We ran diffusion Monte Carlo on cohesion (with LDA's fixed nodes) on Cd5OS4 (I-4m2) and found that its E_coh (DMC) is 2.80 eV per atom.
When high-temperature barium metasilicate is calculated with diffusion Monte Carlo on cohesion (with LDA's fixed nodes), the E_coh (DMC) is 6.25 eV per atom.